crystal  symmetry  case  method  remark  formation energy E$_{f}$ [eV]
Sc$_{2}$HfPd$_{3}$Ge$_{3}$  Amm2, #38  neutral antisite Sc on the Pd sublattice (ScPd) (4-fold site), 36-atom supercell, elemental reference states  PET-OMAD-S (machine-learned potential)  -  0.82
HfTi$_{2}$AlN  Cmcm, #63  neutral B interstitial defect (B$_{\mathrm{i}}$), 30-atom supercell, elemental reference states  HSE  doubtful: it includes the strain energy of another functional's geometry  0.67
AuAg14Bi  Amm2  neutral Ag vacancy (site 1 of 7), 32-atom cell, from the pure elements  r2SCAN-L  doubtful: it includes the strain energy of another functional's geometry  0.74
Sc5Ir3  P63/mcm  neutral Sc vacancy (8-fold site), 32-atom cell, Ir-rich  GGA-PBEsol  -  0.80
Sc$_{6}$Sn$_{2}$O  Fm$\bar{3}$m, #225  neutral vacancy on the Sn sublattice (VSn), 36-atom supercell, elemental reference states  SevenNet-l3i5 (machine-learned potential)  -  3.10
InAl$_{5}$As$_{6}$  R3, #146  neutral antisite In on the Al sublattice (InAl) (site 3 of 3), 24-atom supercell, elemental reference states  MACE-MPA-0+D3(BJ) (machine-learned potential)  -  0.63
AgAl$_{6}$  I4/mmm, #139  neutral vacancy on the Al sublattice (VAl) (site 3 of 3), 35-atom supercell, Ag-rich conditions  HSE  doubtful: it includes the strain energy of another functional's geometry  0.58
RhCoNi$_{4}$Al$_{6}$  Pmm2, #25  neutral vacancy on the Ni sublattice (VNi) (site 4 of 4), 24-atom supercell, elemental reference states  HSE  doubtful: it includes the strain energy of another functional's geometry  1.38
FeZn$_{2}$Al$_{6}$  P$\bar{6}$2m, #189  neutral vacancy on the Zn sublattice (VZn), 27-atom supercell, elemental reference states  LAK  doubtful: it includes the strain energy of another functional's geometry  1.03
TaNbAgS$_{4}$  -  neutral antisite Ag on the Nb sublattice (AgNb) in a sheet, 28-atom supercell, elemental reference states  TM  doubtful: it includes the strain energy of another functional's geometry  4.71
In$_{4}$Al$_{2}$P$_{3}$As$_{3}$  Pmm2, #25  neutral vacancy on the As sublattice (VAs) (site 1 of 3), 24-atom supercell, elemental reference states  r²SCAN  -  3.52
SrAl$_{6}$HfO$_{12}$  C2, #5  neutral vacancy on the O sublattice (VO) (site 2 of 6), 40-atom supercell, elemental reference states  MACE-MPA-0 (machine-learned potential)  doubtful: it relaxed to a cell whose proportions differ from the given one's by over 8%  6.48
Au$_{6}$Cu$_{3}$Ga$_{2}$  P$\bar{1}$, #2  neutral vacancy on the Au sublattice (VAu) (next to 6 Au, 4 Cu and 2 Ga), 33-atom supercell, elemental reference states  MS-B86bl  doubtful: it includes the strain energy of another functional's geometry  0.61
β-silver cadmium iodide  I$\bar{4}$2m, #121  neutral vacancy on the Ag sublattice (VAg), 35-atom supercell, elemental reference states  vdW-DF2  doubtful: it includes the strain energy of another functional's geometry  0.80
NbWIrO$_{9}$  P3, #143  neutral H interstitial defect (H$_{\mathrm{i}}$), 36-atom supercell, elemental reference states  GAM  doubtful: it includes the strain energy of another functional's geometry  -1.79
CeCr$_{2}$CSi$_{2}$  P4/mmm, #123  neutral vacancy on the Ce sublattice (VCe), 24-atom supercell, elemental reference states  AM05  doubtful: it includes the strain energy of another functional's geometry  5.00
Li3HTeO4  P21/m  neutral O vacancy (next to 1 H), 36-atom cell, from the pure elements  rVV10  -  4.18
Zr$_{5}$CN$_{4}$  Immm, #71  neutral vacancy on the Zr sublattice (VZr) (site 3 of 3), 30-atom supercell, elemental reference states  MACE-MPA-0 (machine-learned potential)  -  4.32
Hf2PtS4Se2  P3m1  neutral S vacancy (site 4 of 4), 36-atom cell, from the pure elements  r2SCAN+D3(BJ)  -  4.69
YPd$_{3}$Al$_{2}$  P6$_{3}$/mmc, #194  neutral C interstitial defect (C$_{\mathrm{i}}$), 36-atom supercell, elemental reference states  MACE-MPA-0 (machine-learned potential)  -  1.43
PdNi2S4  I41/amd  neutral Ni-on-Pd antisite, 28-atom cell, from the pure elements  r²SCAN  -  -0.31
CaAuAs  P63mc  neutral As-on-Au antisite, 24-atom cell, from the pure elements  GGA-PBEsol  -  1.43
FePt$_{4}$PdP  P4/mmm, #123  neutral O interstitial defect (O$_{\mathrm{i}}$), 28-atom supercell, elemental reference states  GGA-PBEsol  not the ground state  1.55
MgZn7SSe7  Cm  neutral Zn vacancy (site 4 of 5), 32-atom cell, from the pure elements  SevenNet-0 (machine-learned potential)  -  2.55